Simulation summary

r2SCAN meta-GGA run on amorphous In-Ga-Zn oxide (In:Ga:Zn = 3:2:1), O atom (bonded to 2 In and 2 Ga; 2.72 Å from the defect) at an O vacancy holding one H (charge -1; as H on metal; the missing O was bonded to 2 In, 1 Ga and 1 Zn; nearest metals Zn at 1.8 Å, Ga at 2.0 Å, In at 2.2 Å, In at 2.6 Å and In at 3.3 Å) (remark: not checked against measurements; a learned potential made the glass; it may ionize in a larger cell; metals trap two of the electrons, and in HSE06 such forms are almost never as stable as charge +1; includes a lasting rearrangement of the glass; without the cell's charged background, about 0.2 eV higher per unit of positive charge; with the core hole its sign may differ) finished: initial-state O 1s core-level shift (CLS) from the mean O binding energy in the defect-free film = 0.38 eV, initial-state O 1s core-level binding energy shift relative to the same atom in the defect-free structure = -0.01 eV
r2SCAN meta-GGA run on amorphous InGaZnO_x (In/Ga/Zn molar ratio 1/4/1), O atom (bonded to 3 Ga; 3.43 Å from the defect) at an O vacancy (charge +2; the missing O was bonded to 3 Ga; nearest metals Ga at 2.4 Å, Ga at 2.8 Å, Ga at 2.9 Å, Ga at 3.2 Å and Ga at 3.3 Å) (remark: not checked against measurements; a learned potential made the glass; includes a lasting rearrangement of the glass; without the cell's charged background, about 0.2 eV higher per unit of positive charge; with the core hole its sign may differ) finished: initial-state O 1s core-level shift (CLS) from the mean O binding energy in the defect-free film = -0.09 eV, initial-state O 1s core-level binding energy shift relative to the same atom in the defect-free structure = 0.02 eV
r2SCAN meta-GGA run on amorphous InGaZnO_x (In/Ga/Zn molar ratio 10/1/1), O atom (neighbours Zn at 2.06 Å (which has 5 O), In at 2.10 Å (5 O), In at 2.17 Å (6 O), In at 2.19 Å (6 O)), no defects, quench #5 (remark: not checked against measurements; a learned potential made the glass) finished: initial-state O 1s core-level shift (CLS) from the mean O binding energy in the defect-free film = -0.07 eV
r2SCAN meta-GGA run on amorphous oxide of In and Zn in the atomic ratio 1:2, O atom (bonded to 2 In and 2 Zn; 3.01 Å from the defect) at an O vacancy holding one H (charge +1; as H on metal; the missing O was bonded to 2 In and 2 Zn; nearest metals Zn at 1.9 Å, In at 2.0 Å, Zn at 2.3 Å, In at 2.4 Å and Zn at 3.3 Å) (remark: not checked against measurements; a learned potential made the glass; without the cell's charged background, about 0.2 eV higher per unit of positive charge; with the core hole its sign may differ) finished: initial-state O 1s core-level shift (CLS) from the mean O binding energy in the defect-free film = 0.25 eV, initial-state O 1s core-level binding energy shift relative to the same atom in the defect-free structure = 0.07 eV
r2SCAN meta-GGA run on amorphous In-Ga oxide (In:Ga = 1:1), O atom (bonded to 2 In and 1 Ga; to 3 In and 1 Ga without the defect; 2.87 Å from the defect) at an O vacancy with one H 3.3 Å away (charge -1; as H on metal; the missing O was bonded to 1 In and 2 Ga; the metals nearest to the vacant site are In at 1.5 Å, Ga at 1.7 Å, Ga at 2.7 Å, Ga at 3.5 Å and In at 3.7 Å) (remark: not checked against measurements; a learned potential made the glass; metals trap two of the electrons, and in HSE06 such forms are almost never as stable as charge +1; without the cell's charged background, about 0.2 eV higher per unit of positive charge; with the core hole its sign may differ) finished: initial-state O 1s core-level shift (CLS) from the mean O binding energy in the defect-free film = -0.55 eV, initial-state O 1s core-level binding energy shift relative to the same atom in the defect-free structure = -0.21 eV
r2SCAN meta-GGA run on amorphous oxide of In and Zn in the atomic ratio 2:1, O atom (bonded to 2 In and 2 Zn; 3.88 Å from the defect) at an O vacancy holding one H (charge +1; as H on metal; the missing O was bonded to 1 In and 2 Zn; nearest metals Zn at 1.9 Å, In at 1.9 Å, Zn at 2.4 Å, In at 3.4 Å and In at 3.5 Å) (remark: not checked against measurements; a learned potential made the glass; without the cell's charged background, about 0.2 eV higher per unit of positive charge; with the core hole its sign may differ) finished: initial-state O 1s core-level shift (CLS) from the mean O binding energy in the defect-free film = -0.03 eV, initial-state O 1s core-level binding energy shift relative to the same atom in the defect-free structure = -0.06 eV
r2SCAN meta-GGA run on a-InGaZnO4 (cooling rate 3 K/ps), O atom (bonded to 2 Ga and 2 Zn; to 1 Ga and 2 Zn without the defect; 3.17 Å from the defect) at an O vacancy holding one H (charge -1; as H on metal; the missing O was bonded to 2 In and 2 Zn; nearest metals In at 1.7 Å, Zn at 1.9 Å, In at 2.1 Å, Zn at 2.4 Å and Ga at 3.4 Å) (remark: not checked against measurements; a learned potential made the glass; it may ionize in a larger cell; metals trap two of the electrons, and in HSE06 such forms are almost never as stable as charge +1; without the cell's charged background, about 0.2 eV higher per unit of positive charge; with the core hole its sign may differ) finished: initial-state O 1s core-level shift (CLS) from the mean O binding energy in the defect-free film = 0.60 eV, initial-state O 1s core-level binding energy shift relative to the same atom in the defect-free structure = 0.82 eV
r2SCAN meta-GGA run on amorphous oxide of In and Ga in the atomic ratio 1:2, O atom (bonded to 1 In and 3 Ga; 2.84 Å from the defect) at an O vacancy holding one H (charge -1; as H on metal; the missing O was bonded to 3 In and 1 Ga; nearest metals Ga at 1.8 Å, In at 2.2 Å, In at 2.4 Å, In at 2.7 Å and Ga at 2.8 Å) (remark: not checked against measurements; a learned potential made the glass; metals trap two of the electrons, and in HSE06 such forms are almost never as stable as charge +1; includes a lasting rearrangement of the glass; without the cell's charged background, about 0.2 eV higher per unit of positive charge; with the core hole its sign may differ) finished: initial-state O 1s core-level shift (CLS) from the mean O binding energy in the defect-free film = 0.13 eV, initial-state O 1s core-level binding energy shift relative to the same atom in the defect-free structure = 0.07 eV
r2SCAN meta-GGA run on amorphous InGaZnO_x (In/Ga/Zn molar ratio 1/1/2), O atom (neighbours Zn at 1.97 Å (which has 4 O), Zn at 1.97 Å (4 O), Ga at 2.00 Å (5 O), Zn at 2.08 Å (4 O); 2.56 Å from the defect) at an O vacancy (charge +2; the missing O was bonded to 4 Zn; nearest metals Zn at 1.9 Å, Zn at 2.2 Å, Zn at 2.4 Å, Zn at 2.7 Å and Zn at 2.9 Å) (remark: not checked against measurements; a learned potential made the glass; without the cell's charged background, about 0.2 eV higher per unit of positive charge; with the core hole its sign may differ) finished: initial-state O 1s core-level shift (CLS) from the mean O binding energy in the defect-free film = 0.44 eV, initial-state O 1s core-level binding energy shift relative to the same atom in the defect-free structure = 0.68 eV
r2SCAN meta-GGA run on amorphous oxide of In and Zn in the atomic ratio 1:5, O atom (bonded to 1 In and 4 Zn; 3.58 Å from the defect) at an O vacancy (charge +2; the missing O was bonded to 2 In and 2 Zn; nearest metals In at 2.4 Å, In at 2.5 Å, Zn at 2.6 Å, Zn at 2.6 Å and Zn at 3.4 Å) (remark: not checked against measurements; a learned potential made the glass; without the cell's charged background, about 0.2 eV higher per unit of positive charge; with the core hole its sign may differ) finished: initial-state O 1s core-level shift (CLS) from the mean O binding energy in the defect-free film = 0.01 eV, initial-state O 1s core-level binding energy shift relative to the same atom in the defect-free structure = -0.01 eV
r2SCAN meta-GGA run on amorphous InGaZnO_x (In/Ga/Zn molar ratio 1/2/1), O atom (of a hydroxyl; neighbours In at 2.20 Å (which has 5 O), In at 2.20 Å (6 O), Ga at 2.29 Å (5 O); H at 0.994 Å; 0.99 Å from the defect) at interstitial H (charge -1; as a hydroxyl; nearest metals In at 2.6 Å, In at 2.6 Å, Ga at 2.7 Å, Ga at 2.8 Å and Ga at 3.0 Å) (remark: not checked against measurements; a learned potential made the glass; metals trap two of the electrons, and in HSE06 such forms are almost never as stable as charge +1; includes a lasting rearrangement of the glass; without the cell's charged background, about 0.2 eV higher per unit of positive charge; with the core hole its sign may differ) finished: initial-state O 1s core-level shift (CLS) from the mean O binding energy in the defect-free film = 0.39 eV, initial-state O 1s core-level binding energy shift relative to the same atom in the defect-free structure = 1.31 eV
r2SCAN meta-GGA run on amorphous In2O3, O atom (bonded to 3 In; 3.62 Å from the defect) at an O vacancy holding one H (charge +1; as H on metal; the missing O was bonded to 4 In; nearest metals In at 2.3 Å, In at 2.4 Å, In at 2.5 Å, In at 2.6 Å and In at 3.5 Å) (remark: not checked against measurements; a learned potential made the glass; without the cell's charged background, about 0.2 eV higher per unit of positive charge; with the core hole its sign may differ) finished: initial-state O 1s core-level shift (CLS) from the mean O binding energy in the defect-free film = -0.14 eV, initial-state O 1s core-level binding energy shift relative to the same atom in the defect-free structure = 0.06 eV
r2SCAN meta-GGA run on amorphous oxide of Ga and Zn in the atomic ratio 1:5, O atom (bonded to 1 Ga and 3 Zn; 3.86 Å from the defect) at an O vacancy holding two H (charge 0; as two H on metals; the missing O was bonded to 1 Ga and 3 Zn; nearest metals Zn at 1.6 Å, Ga at 2.0 Å, Zn at 2.2 Å, Zn at 2.3 Å and Ga at 3.3 Å) (remark: not checked against measurements; a learned potential made the glass; with the core hole its sign may differ) finished: initial-state O 1s core-level shift (CLS) from the mean O binding energy in the defect-free film = 0.32 eV, initial-state O 1s core-level binding energy shift relative to the same atom in the defect-free structure = -0.05 eV
r2SCAN meta-GGA run on amorphous oxide of In and Zn in the atomic ratio 5:1, O atom (bonded to 3 In and 1 Zn; 3.11 Å from the defect) at an O vacancy (charge 0; the missing O was bonded to 3 In; nearest metals In at 1.6 Å, In at 1.9 Å, In at 2.1 Å, In at 3.6 Å and In at 3.6 Å) (remark: not checked against measurements; a learned potential made the glass; with the core hole its sign may differ) finished: initial-state O 1s core-level shift (CLS) from the mean O binding energy in the defect-free film = 0.30 eV, initial-state O 1s core-level binding energy shift relative to the same atom in the defect-free structure = 0.18 eV
r2SCAN meta-GGA run on amorphous oxide of Ga and Zn in the atomic ratio 1:2, O atom (bonded to 1 Ga and 2 Zn; 3.56 Å from the defect) at interstitial H (charge -1; as H on metal; nearest metals Zn at 1.7 Å, Ga at 1.7 Å, Ga at 2.7 Å, Zn at 2.8 Å and Zn at 3.1 Å) (remark: not checked against measurements; a learned potential made the glass; usually not the lowest form at this charge; without the cell's charged background, about 0.2 eV higher per unit of positive charge; with the core hole its sign may differ) finished: initial-state O 1s core-level shift (CLS) from the mean O binding energy in the defect-free film = -0.24 eV, initial-state O 1s core-level binding energy shift relative to the same atom in the defect-free structure = 0.07 eV
r2SCAN meta-GGA run on amorphous InGaZnO_x (In/Ga/Zn molar ratio 4/1/1), O atom (bonded to 3 In; 3.76 Å from the defect) at an O vacancy with one H 2.6 Å away (charge -1; as H on metal; the missing O was bonded to 3 In and 1 Zn; the metals nearest to the vacant site are Ga at 1.7 Å, In at 1.7 Å, In at 2.5 Å, In at 2.9 Å and Zn at 3.2 Å) (remark: not checked against measurements; a learned potential made the glass; metals trap two of the electrons, and in HSE06 such forms are almost never as stable as charge +1; without the cell's charged background, about 0.2 eV higher per unit of positive charge; with the core hole its sign may differ) finished: initial-state O 1s core-level shift (CLS) from the mean O binding energy in the defect-free film = -0.42 eV, initial-state O 1s core-level binding energy shift relative to the same atom in the defect-free structure = -0.06 eV
r2SCAN meta-GGA run on amorphous InGaZnO_x (In/Ga/Zn molar ratio 2/1/3), O atom (bonded to 2 In and 1 Zn; 2.39 Å from the defect) at interstitial H (charge -1; as H on metal; nearest metals Zn at 1.6 Å, In at 1.9 Å, In at 3.1 Å, In at 3.3 Å and Zn at 3.5 Å) (remark: not checked against measurements; a learned potential made the glass; usually not the lowest form at this charge; without the cell's charged background, about 0.2 eV higher per unit of positive charge; with the core hole its sign may differ) finished: initial-state O 1s core-level shift (CLS) from the mean O binding energy in the defect-free film = -0.44 eV, initial-state O 1s core-level binding energy shift relative to the same atom in the defect-free structure = -0.21 eV
r2SCAN meta-GGA run on amorphous InGaZnO_x (In/Ga/Zn molar ratio 2/3/1), O atom (bonded to 1 In and 2 Ga; 2.68 Å from the defect) at an O vacancy (charge +2; the missing O was bonded to 1 In and 2 Ga; nearest metals In at 2.0 Å, Ga at 2.3 Å, Ga at 2.5 Å, Ga at 3.5 Å and Ga at 3.7 Å) (remark: not checked against measurements; a learned potential made the glass; includes a lasting rearrangement of the glass; without the cell's charged background, about 0.2 eV higher per unit of positive charge; with the core hole its sign may differ) finished: initial-state O 1s core-level shift (CLS) from the mean O binding energy in the defect-free film = -0.30 eV, initial-state O 1s core-level binding energy shift relative to the same atom in the defect-free structure = -0.04 eV
r2SCAN meta-GGA run on amorphous oxide of Ga and Zn in the atomic ratio 5:1, O atom (bonded to 3 Ga; 3.36 Å from the defect) at an O vacancy (charge +2; the missing O was bonded to 3 Ga; nearest metals Ga at 2.6 Å, Ga at 2.7 Å, Ga at 2.8 Å, Ga at 3.0 Å and Ga at 3.4 Å) (remark: not checked against measurements; a learned potential made the glass; without the cell's charged background, about 0.2 eV higher per unit of positive charge; with the core hole its sign may differ) finished: initial-state O 1s core-level shift (CLS) from the mean O binding energy in the defect-free film = 0.10 eV, initial-state O 1s core-level binding energy shift relative to the same atom in the defect-free structure = 0.07 eV
r2SCAN meta-GGA run on amorphous InGaZnO_x (In/Ga/Zn molar ratio 5/1/6), O atom (neighbours Zn at 2.00 Å (which has 4 O), Zn at 2.03 Å (4 O), In at 2.18 Å (6 O), In at 2.40 Å (6 O)), no defects, quench #6 (remark: not checked against measurements; a learned potential made the glass) finished: initial-state O 1s core-level shift (CLS) from the mean O binding energy in the defect-free film = 0.02 eV
r2SCAN meta-GGA run on amorphous In-Ga-Zn oxide (In:Ga:Zn = 4:2:3), O atom (bonded to 2 In and 1 Ga; 4.00 Å from the defect) at an O vacancy holding one H (charge -1; as H on metal; the missing O was bonded to 1 In, 1 Ga and 2 Zn; nearest metals Zn at 1.6 Å, Ga at 1.7 Å, Zn at 2.0 Å, In at 2.6 Å and Zn at 3.2 Å) (remark: not checked against measurements; a learned potential made the glass; it may ionize in a larger cell; metals trap two of the electrons, and in HSE06 such forms are almost never as stable as charge +1; without the cell's charged background, about 0.2 eV higher per unit of positive charge; with the core hole its sign may differ) finished: initial-state O 1s core-level shift (CLS) from the mean O binding energy in the defect-free film = 0.11 eV, initial-state O 1s core-level binding energy shift relative to the same atom in the defect-free structure = -0.02 eV
r2SCAN meta-GGA run on amorphous oxide of In and Zn in the atomic ratio 1:3, O atom (bonded to 2 In and 1 Zn; to 2 In and 2 Zn without the defect; 2.89 Å from the defect) at an O vacancy holding one H (charge -1; as H on metal; the missing O was bonded to 3 In and 1 Zn; nearest metals Zn at 1.8 Å, In at 1.9 Å, Zn at 2.0 Å, In at 2.8 Å and In at 3.7 Å) (remark: not checked against measurements; a learned potential made the glass; it may ionize in a larger cell; metals trap two of the electrons, and in HSE06 such forms are almost never as stable as charge +1; includes a lasting rearrangement of the glass; without the cell's charged background, about 0.2 eV higher per unit of positive charge; with the core hole its sign may differ) finished: initial-state O 1s core-level shift (CLS) from the mean O binding energy in the defect-free film = -0.37 eV, initial-state O 1s core-level binding energy shift relative to the same atom in the defect-free structure = -0.33 eV
r2SCAN meta-GGA run on amorphous InGaZnO_x (In/Ga/Zn molar ratio 3/1/1), O atom (bonded to 2 In and 1 Ga; 2.41 Å from the defect) at an O vacancy holding one H (charge +1; as H on metal; the missing O was bonded to 3 In and 1 Zn; nearest metals In at 2.1 Å, In at 2.2 Å, Zn at 2.2 Å, In at 2.4 Å and Ga at 2.9 Å) (remark: not checked against measurements; a learned potential made the glass; without the cell's charged background, about 0.2 eV higher per unit of positive charge; with the core hole its sign may differ) finished: initial-state O 1s core-level shift (CLS) from the mean O binding energy in the defect-free film = -0.38 eV, initial-state O 1s core-level binding energy shift relative to the same atom in the defect-free structure = -0.09 eV
r2SCAN meta-GGA run on amorphous oxide of Ga and Zn in the atomic ratio 2:1, O atom (bonded to 3 Ga; 2.72 Å from the defect) at interstitial H (charge -1; as H on metal; nearest metals Ga at 1.6 Å, Zn at 1.8 Å, Zn at 3.0 Å, Ga at 3.4 Å and Ga at 3.4 Å) (remark: not checked against measurements; a learned potential made the glass; usually not the lowest form at this charge; without the cell's charged background, about 0.2 eV higher per unit of positive charge; with the core hole its sign may differ) finished: initial-state O 1s core-level shift (CLS) from the mean O binding energy in the defect-free film = 0.17 eV, initial-state O 1s core-level binding energy shift relative to the same atom in the defect-free structure = -0.46 eV
r2SCAN meta-GGA run on amorphous oxide of In and Zn in the atomic ratio 1:1, O atom (bonded to 4 In; 3.54 Å from the defect) at interstitial H (charge -1; as a hydroxyl; nearest metals Zn at 2.4 Å, Zn at 2.5 Å, Zn at 2.6 Å, Zn at 2.8 Å and In at 3.3 Å) (remark: not checked against measurements; a learned potential made the glass; it may ionize in a larger cell; metals trap two of the electrons, and in HSE06 such forms are almost never as stable as charge +1; without the cell's charged background, about 0.2 eV higher per unit of positive charge; with the core hole its sign may differ) finished: initial-state O 1s core-level shift (CLS) from the mean O binding energy in the defect-free film = -0.42 eV, initial-state O 1s core-level binding energy shift relative to the same atom in the defect-free structure = 0.02 eV
r2SCAN meta-GGA run on amorphous oxide of In and Ga in the atomic ratio 2:1, O atom (bonded to 3 In and 1 Ga; 2.47 Å from the defect) at an O vacancy holding one H (charge +1; as H on metal; the missing O was bonded to 2 In and 1 Ga; nearest metals Ga at 2.0 Å, In at 2.1 Å, In at 2.2 Å, In at 3.4 Å and In at 3.6 Å) (remark: not checked against measurements; a learned potential made the glass; includes a lasting rearrangement of the glass; without the cell's charged background, about 0.2 eV higher per unit of positive charge; with the core hole its sign may differ) finished: initial-state O 1s core-level shift (CLS) from the mean O binding energy in the defect-free film = 0.33 eV, initial-state O 1s core-level binding energy shift relative to the same atom in the defect-free structure = 0.32 eV
r2SCAN meta-GGA run on amorphous InGaZnO_x (In/Ga/Zn molar ratio 1/3/6), O atom (bonded to 2 In and 1 Ga; 1.66 Å from the defect) at interstitial H (charge -1; as a hydroxyl; nearest metals Ga at 2.5 Å, Zn at 2.5 Å, In at 3.0 Å, In at 3.0 Å and Ga at 3.0 Å) (remark: not checked against measurements; a learned potential made the glass; it may ionize in a larger cell; metals trap two of the electrons, and in HSE06 such forms are almost never as stable as charge +1; without the cell's charged background, about 0.2 eV higher per unit of positive charge; with the core hole its sign may differ) finished: initial-state O 1s core-level shift (CLS) from the mean O binding energy in the defect-free film = -0.19 eV, initial-state O 1s core-level binding energy shift relative to the same atom in the defect-free structure = 0.32 eV
r2SCAN meta-GGA run on amorphous InGaZnO_x (In/Ga/Zn molar ratio 1/3/2), O atom (bonded to 2 Ga and 1 Zn; to 1 Ga and 2 Zn without the defect; 2.62 Å from the defect) at an O vacancy with one H 2.1 Å away (charge -1; as H on metal; the missing O was bonded to 1 In, 1 Ga and 1 Zn; the metals nearest to the vacant site are Zn at 1.5 Å, Ga at 1.6 Å, In at 2.4 Å, Ga at 3.1 Å and Zn at 3.3 Å) (remark: not checked against measurements; a learned potential made the glass; the structure isn't a minimum in HSE06; metals trap two of the electrons, and in HSE06 such forms are almost never as stable as charge +1; without the cell's charged background, about 0.2 eV higher per unit of positive charge; with the core hole its sign may differ) finished: initial-state O 1s core-level shift (CLS) from the mean O binding energy in the defect-free film = -0.03 eV, initial-state O 1s core-level binding energy shift relative to the same atom in the defect-free structure = -0.32 eV
r2SCAN meta-GGA run on amorphous oxide of In and Ga in the atomic ratio 3:1, O atom (of a hydroxyl; neighbours Ga at 1.97 Å (which has 4 O), In at 2.34 Å (5 O), In at 2.64 Å (6 O); H at 0.986 Å; 0.99 Å from the defect) at an O vacancy holding two H (charge +2; as one H on metal and a hydroxyl; the missing O was bonded to 2 In and 2 Ga; nearest metals Ga at 1.8 Å, In at 2.4 Å, Ga at 2.4 Å, In at 2.4 Å and Ga at 3.4 Å) (remark: not checked against measurements; a learned potential made the glass; without the cell's charged background, about 0.2 eV higher per unit of positive charge; with the core hole its sign may differ) finished: initial-state O 1s core-level shift (CLS) from the mean O binding energy in the defect-free film = 1.34 eV, initial-state O 1s core-level binding energy shift relative to the same atom in the defect-free structure = 1.38 eV
r2SCAN meta-GGA run on amorphous InGaZnO_x (In/Ga/Zn molar ratio 2/1/2), O atom (bonded to 2 In and 1 Ga; 3.98 Å from the defect) at an O vacancy holding one H (charge -1; as H on metal; the missing O was bonded to 3 In and 1 Ga; nearest metals Ga at 1.8 Å, In at 2.2 Å, In at 2.4 Å, In at 2.5 Å and Ga at 3.4 Å) (remark: not checked against measurements; a learned potential made the glass; it may ionize in a larger cell; metals trap two of the electrons, and in HSE06 such forms are almost never as stable as charge +1; without the cell's charged background, about 0.2 eV higher per unit of positive charge; with the core hole its sign may differ) finished: initial-state O 1s core-level shift (CLS) from the mean O binding energy in the defect-free film = -0.36 eV, initial-state O 1s core-level binding energy shift relative to the same atom in the defect-free structure = 0.15 eV
r2SCAN meta-GGA run on amorphous In-Ga-Zn oxide (In:Ga:Zn = 3:1:2), O atom (bonded to 3 In and 1 Zn; 2.89 Å from the defect) at an O vacancy with one H 4.4 Å away (charge -1; as H on metal; the missing O was bonded to 3 In; the metals nearest to the vacant site are In at 1.5 Å, In at 2.2 Å, Ga at 2.5 Å, In at 2.7 Å and In at 3.5 Å) (remark: not checked against measurements; a learned potential made the glass; it may ionize in a larger cell; metals trap two of the electrons, and in HSE06 such forms are almost never as stable as charge +1; includes a lasting rearrangement of the glass; without the cell's charged background, about 0.2 eV higher per unit of positive charge; with the core hole its sign may differ) finished: initial-state O 1s core-level shift (CLS) from the mean O binding energy in the defect-free film = 0.05 eV, initial-state O 1s core-level binding energy shift relative to the same atom in the defect-free structure = 0.14 eV